First-principles data

Within vdW-DF3-opt2, barium platinate (BaPtO3) in P6_3/mmc, hexagonal is found to have a total magnetic moment per atom of 0.0 μ_B/atom. Within r2SCAN+rVV10, Y2PtGe3 in P6/mmm, hexagonal is found to have a total magnetic moment per atom of 0.0 μ_B/atom. zinc-blende MgSe in F-43m was studied in r2SCAN+rVV10, where its total magnetic moment per atom equals 0.0 μ_B/atom. Lu4Ru4Ir3As6 in I4/mmm, tetragonal was studied in DFT (PBE), where its total magnetic moment per atom equals 0.0 μ_B/atom. KTaSe3 in Cmc2_1, orthorhombic was studied in r2SCAN+rVV10, where its total magnetic moment per atom equals 0.0 μ_B/atom. Within r2SCAN+rVV10, CsDyZnSe3 in Cmcm, orthorhombic (remark: 4f moments left out) is found to have a total magnetic moment per atom of 0.0 μ_B/atom. Within r2SCAN+rVV10, Rb3YCl6 in P21/c is found to have a total magnetic moment per atom of 0.0 μ_B/atom. Within DFT (PBE), Li2CuO5 in Amm2, orthorhombic is found to have a total magnetic moment per atom of 0.0 μ_B/atom.